Computed values

formula; space group; system; method; result
ScZrZn3; -; (010) film, about 13 Å thick (on the ordered crystal's own axes); vdW-DF-cx; density of states within about 0.2 eV of the Fermi energy 0.882 states/eV per atom
tetragonal Hf4CoAg; No. 123; Cd on the Ag site (Cd_Ag), 1/4 substitution; r²SCAN; "density of states within about 0.4 eV of the Fermi energy 0.609 states/eV per atom; degree of spin polarisation around EF -4.74 %; M_tot per cell 3.838 Bohr magnetons; maximum local spin moment 1.404 Bohr magnetons"